First-principles data

- In5GaN6 [P3m1], -3% uniaxial strain along [11-20], other dimensions held: GFN1-xTB (tight binding) E(ε) − E(0) 5.853 meV per atom, axial stress under uniaxial loading (tensile positive) -3.850 GPa
- NbO6Sr2Ti [P4/mmm, #123], +4.5% shear strain between [110] and [001]: PET-OMat-S (machine-learned potential) E(ε) − E(0) 6.482 meV per atom, shear stress 3.541 GPa
- O2Si [Ima2, #46], +1% biaxial strain in the (001) plane: non-SCC DFTB (tight binding) E(ε) − E(0) 1.439 meV per atom, average in-plane normal stress (+ tensile, − compressive) 1.377 GPa
- Mg3SbBi [P3m1], +0.8% biaxial strain in the (0001) plane: DFT-PBEsol E(ε) − E(0) 0.977 meV per atom, average in-plane normal stress (+ tensile, − compressive) 0.717 GPa
- CoMnP [Pnma, #62], -2.25% biaxial strain in the (001) plane: MACE-MPA-0 (machine-learned potential) E(ε) − E(0) 10.19 meV per atom, average in-plane normal stress (+ tensile, − compressive) -6.592 GPa
- MgO6Sn3Zn2 [Pm, #6], -0.5% biaxial strain in the (001) plane: MACE-MPA-0+D3(BJ) (machine-learned potential) E(ε) − E(0) 0.243 meV per atom, average in-plane normal stress (+ tensile, − compressive) -0.514 GPa
- As2Mn3P2W [Pm, #6], +2.4% biaxial strain in the (001) plane: PET-OMat-S (machine-learned potential) E(ε) − E(0) 10.85 meV per atom, average in-plane normal stress (+ tensile, − compressive) 4.961 GPa
- Al2AsSb [P3m1, #156], -1% uniaxial strain along [1-100]: PET-OMAD-S+D3(BJ) (machine-learned potential) E(ε) − E(0) 0.567 meV per atom, axial stress under uniaxial loading (tensile positive) -0.744 GPa